Compound, Space group, Case, Theory, Remark, Magnetic moment [μB per atom]
trigonal sodium hexafluoroiridate(IV), P-31m, +1% (0001) biaxial strain, HSE, -, 0.11
tetragonal Y2Co3RuGe4, P-4m2, -, GGA-PBEsol, doubtful, 0.06
monoclinic FeCo3Pt, P2_1/m, +0.75% (001) biaxial strain, GGA-PBEsol, -, 1.60
TiMn2S6, P-3m1, -, mBEEF, -, 0.66
orthorhombic MnAu2In, Pmmm, -, TM, -, 0.00
rhombohedral RbSmO2, R-3m, -, vdW-DF2, -, 1.25
orthorhombic CrSiO3, Pmma, 120° spin spiral, rev-vdW-DF2, -, 0.00
monoclinic Mn3IrRhSe8, Cm, under 2 GPa pressure, DFT-LDA, not the ground state, 0.63